Computed values

(CH3)2NNH2* → N(CH3)2* + NH2* on C2H5-precovered Ru(0001) (4.9 C2H5/nm²), in-plane cell area 1.02 nm² by optB88-vdW//rev-vdW-DF2 (remark: the same calculation in rev-vdW-DF2 missed its lab check on clean surfaces' barriers; the layer has a lower arrangement that the search missed; the barrier may be too high, as the path starts above the reactants' lowest state; the search may have missed a lower arrangement of the layer) → activation barrier relative to the adsorbed reactant 0.60 eV, transition-state energy relative to that on the clean surface, both referenced to the gas phase 1.10 eV
surface reaction COOH_ads → CO2_ads + H_ads on single-crystal Ir(100) by optB88-vdW//rev-vdW-DF2 (remark: the same calculation in rev-vdW-DF2 missed its lab check) → activation barrier relative to the adsorbed reactant 1.09 eV
surface reaction Rh(cyclo[C(CHCH3)CHCHCHCH])(cod)(ads) → Rh(cod)(ads) + cyclo[C(CHCH3)CHCHCHCH](ads) on Rh(211), cod: 1,5-cyclooctadiene by RPBE//rev-vdW-DF2 (remark: a bond is so stretched that an adsorbate may be little more than its pieces; an adsorbate's ring lies on the surface, and has nearly left its metal) → activation barrier relative to the adsorbed reactant 0.25 eV
reaction MoCp(CO)2(NO)* → Mo(cyclo[CCHCHCHCH])(CO)2(NO)* + H* on Mo(110) precovered with 9.1 NH per nm², in-plane cell area 1.75 nm² by optB88-vdW//rev-vdW-DF2 (remark: the same calculation in rev-vdW-DF2 missed its lab check on clean surfaces' barriers; the layer has a lower arrangement that the search missed; the barrier may be too high, as the path starts above the reactants' lowest state) → activation barrier relative to the adsorbed reactant 2.20 eV, TS energy vs. gas-phase reactant -2.80 eV, transition-state energy relative to that on the clean surface, both referenced to the gas phase 1.12 eV